formula, symmetry, case, functional, remark, result
B-Ta₂O₅, "C2/c, #15", "Re-for-Ta substitution (Re(Ta)), in the growth that favours it most", r2SCAN with HSE06 band edges, -, formation energy E_f of the defect with charge +2 for a Fermi level at the top of the valence band -4.54 eV; formation energy E_f of the defect with charge +1 for a Fermi level at the top of the valence band -1.96 eV; formation energy E_f of the defect with charge 0 for a Fermi level at the top of the valence band 0.97 eV; formation energy E_f of the defect with charge -1 for a Fermi level at the top of the valence band 4.11 eV; formation energy E_f of the defect with charge -2 for a Fermi level at the top of the valence band 8.36 eV; formation energy E_f of the defect with charge -3 for a Fermi level at the top of the valence band 12.79 eV
Hf6CrTe2, P-62m, -, r2SCAN with spin–orbit coupling, -, MAE density 0.63 MJ/m³; magnetocrystalline energy 0.74 meV per magnetic atom
La₈PtAu₂, "C2/m, #12", -, r2SCAN meta-GGA, -, electric field gradient Vzz at Pt -9.54 ×10²¹ V/m²; (Vxx − Vyy)/Vzz at the Pt site 0.75; electric field gradient Vzz at Au 23.3 ×10²¹ V/m²; (Vxx − Vyy)/Vzz at the Au site 0.37; magnitude of the Au quadrupole coupling constant 308 MHz; highest Au NQR frequency 157 MHz
Sr₂Au₆GaSi, "R3̄m, #166", 197Au Mössbauer spectrum, r2SCAN meta-GGA, -, quadrupole splitting (QS) at the Au site -2.22 mm/s; electric field gradient Vzz at Au -20.5 ×10²¹ V/m²; (Vxx − Vyy)/Vzz at the Au site 0.35
α-SrCN₂, "Pnma, #62", "Mn-for-Sr substitution (Mn(Sr)), in the growth that favours it most", r2SCAN with HSE06 band edges, further charges may be stable, formation energy E_f of the defect with charge +2 for a Fermi level at the top of the valence band -0.06 eV; formation energy E_f of the defect with charge +1 for a Fermi level at the top of the valence band 0.47 eV
Pd₉AuZn₂, "P4/mmm, #123", 197Au Mössbauer spectrum, r2SCAN meta-GGA, -, quadrupole splitting (QS) at the Au site 0.14 mm/s; electric field gradient Vzz at Au 1.30 ×10²¹ V/m²; (Vxx − Vyy)/Vzz at the Au site 0.00
La₄ZnN₂, "Cmcm, #63", -, r2SCAN meta-GGA, -, (ρλ)_max (worst transport axis) 76.0 ×10⁻¹⁶ Ω m²
W₇MoSe₁₆, "P6̄m2, #187", -, HSE06 with spin–orbit coupling, -, thermoelectric power of the undoped crystal parallel to the a axis at 600 K 148 μV K⁻¹; thermoelectric power of the undoped crystal parallel to the a axis at 900 K 63 μV K⁻¹; intrinsic c-axis thermopower at 600 K -567 μV K⁻¹